Simulation summary

| compound | case | method | remark | result |
|---|---|---|---|---|
| amorphous InGaZnO4 (cooled at 3 K/ps) | O atom (bonded to 2 Ga and 2 Zn; 3.43 Å from the defect) at an O vacancy (charge 0; the missing O was bonded to 2 In and 1 Ga; nearest metals Ga at 1.5 Å, In at 1.8 Å, In at 2.4 Å, Zn at 3.2 Å and Zn at 3.2 Å) | LAK on r²SCAN geometries | such values missed their lab check; a learned potential made the glass | ¹⁷O QCC (C_Q) 3.13 MHz |
| amorphous indium-gallium oxide (1:2 In:Ga) | O atom (bonded to 1 In and 2 Ga; 2.83 Å from the defect) at interstitial H (charge -1; as H on metal; nearest metals Ga at 1.8 Å, In at 1.9 Å, In at 2.7 Å, Ga at 2.9 Å and Ga at 3.4 Å) | LAK on r²SCAN geometries | such values missed their lab check; a learned potential made the glass; usually not the lowest form at this charge | ¹⁷O QCC (C_Q) 4.02 MHz |
| a-In–Ga–Zn–O with cation ratio In:Ga:Zn = 1:2:1 | O atom (bonded to 1 Ga and 2 Zn; 3.52 Å from the defect) at an O vacancy (charge +2; the missing O was bonded to 1 Ga and 3 Zn; nearest metals Zn at 2.2 Å, Zn at 2.4 Å, Ga at 2.7 Å, Zn at 2.9 Å and In at 3.5 Å) | HSE06 on r²SCAN geometries | such values missed their lab check; a learned potential made the glass | ¹⁷O QCC (C_Q) 4.79 MHz |
| amorphous indium-zinc oxide (1:3 In:Zn) | O atom (bonded to 2 In and 2 Zn at 1.95 to 2.24 Å), defect-free, quenched sample 4 | r2SCAN | such values missed their lab check; a learned potential made the glass | ¹⁷O QCC (C_Q) -1.59 MHz; quadrupolar asymmetry 0.86 |
| a-In–Ga–Zn–O with cation ratio In:Ga:Zn = 4:2:3 | O atom (bonded to 1 In and 2 Ga; 2.52 Å from the defect) at an O vacancy holding two H (charge 0; as two H on metals; the missing O was bonded to 2 In and 2 Ga; nearest metals Ga at 1.7 Å, Ga at 2.2 Å, In at 2.4 Å, In at 2.4 Å and Zn at 3.6 Å) | HSE06 on r²SCAN geometries | such values missed their lab check; a learned potential made the glass; the sign means little, as η is near 1 | ¹⁷O QCC (C_Q) 4.44 MHz |